Calculations on YNiAl4Ge2 [R-3m] (pair: Al Ge) with PET-OMATPES, in a cluster expansion on structures that the potential relaxed and DFT didn't yield an anti-site defect concentration at T = 1000 K (MLIP-trained CE) of 0.0 % and an E_ord (MLIP-CE) of 281 meV/atom.